{"formula": "wurtzite GaN", "sg": "P63mc", "case": "Sn on Ga's site", "xc": "HSE06", "remark": "shallow levels aren't counted", "only stable charge [e]": 1}
{"formula": "anatase TiO2", "sg": "#141", "case": "molybdenum substituting for titanium, in the growth limit that most favours this defect", "xc": "r2SCAN with HSE06 band edges", "remark": "further charges may be stable", "formation energy with Fermi level in mid gap [eV]": -1.63}
{"formula": "TiCu2Se3", "sg": "#12", "case": "hydrogen interstitial defect, in the growth limit that most favours this defect", "xc": "r2SCAN with HSE06 band edges", "formation energy with Fermi level at valence band top (charge +1) [eV]": 1.16, "formation energy with Fermi level at valence band top (charge 0) [eV]": 1.84, "formation energy with Fermi level at valence band top (charge -1) [eV]": 2.59}
{"formula": "Lu4Ba3O9", "sg": "#146", "case": "fluorine substituting for oxygen, 9b position, fractional coordinates 0.0, 0.54, 0.58, optimal growth conditions for forming the defect", "xc": "r2SCAN with HSE06 band edges", "formation energy with Fermi level in mid gap [eV]": -0.77}
{"formula": "bixbyite In2O3", "case": "missing oxygen atom adjacent to titanium substituting for indium", "xc": "HSE06", "net spin moment (charge +3) [μB]": 0, "net spin moment (charge +1) [μB]": 0}
{"formula": "Cu3Mo2O9", "sg": "Pnma", "case": "(001) surface, ending in O over O and Mo", "xc": "r2SCAN", "surface energy [J/m2]": 0.4}
{"formula": "In4Ba5Te4S7 (010)", "sg": "#44", "case": "top layer Te, then In", "xc": "r2SCAN+rVV10", "tensile surface stress averaged over directions [N/m]": 0.2}
{"formula": "Al4CaO7", "sg": "#15", "case": "neutral missing oxygen atom, 8f (0.12, 0.25, 0.65), under oxygen-rich growth conditions", "xc": "r2SCAN", "unrelaxed formation energy [eV]": 6.87, "change of net moment [μB]": 0.0}